DFT results

rhombohedral MnNpBr₆ (R3̄, No. 148) by r2SCAN+U+rVV10 => basal-plane hole effective mass 3.2 m0, m_h* along c 3.0 m0
tau-zirconium hydrogen phosphate by r²SCAN => basal-plane hole effective mass 45 m0, m_h* along c 1.7 m0
Sr3CoTi2O9 (P-3m1) by r2SCAN+U => basal-plane hole effective mass 1.9 m0, m_h* along c 1.9 m0
monoclinic AgNpBr₄ (P2/m, No. 10) by r2SCAN+rVV10 => m_h* along b 0.73 m0